DFT results

Task: estimate the r²SCAN+rVV10 result for Pt$_{2}$HgSn$_{4}$ in R$\bar{3}$m, rhombohedral.
Answer: N(E) within ~0.2 eV of E$_{F}$ 0.328 states/eV per atom

Task: estimate the HSE06 hybrid DFT result for NaLaZr$_{2}$O$_{6}$ in Pmn2$_{1}$, orthorhombic.
Answer: formation enthalpy -3.4 eV per atom